Calculated properties

Crystal & Symmetry & System & Method & Result \\
\hline
MgCdSn$_2$S$_4$ (magnesium cadmium tin sulfide) & Amm2 & - & PBE & heat of formation -0.6 eV per atom \\
CuCo5Se8 & F-43m & on the lattice of CuCo5S8 & PBE & electronic density of states near the Fermi level (within about 0.4 eV) 0.395 states/eV per atom \\